Calculations on tantalum on the bismuth site in rhombohedral Bi$_2$Te$_3$ (R$\bar{3}$m) with DD-RSH-CAM yield a nearest-neighbour Ta–Te distance, charge state +2 of 2.75 angstrom, a magnitude of the Ta displacement from its lattice site for defect charge +2 of 0.17 angstrom, a nearest-neighbour Ta–Te distance, charge state +1 of 2.80 angstrom, a magnitude of the Ta displacement from its lattice site for defect charge +1 of 0.23 angstrom, a nearest-neighbour Ta–Te distance, charge state 0 of 2.84 angstrom and a magnitude of the Ta displacement from its lattice site for defect charge 0 of 0.23 angstrom.